PBEsol+D3(BJ) gives CuAlSeS in #9 (remark: doubtful: it includes the strain energy of another functional's geometry) an E_form of -0.68 eV per atom. PBEsol gives Ti2NbAl3 in #65 an E_form of -0.39 eV per atom.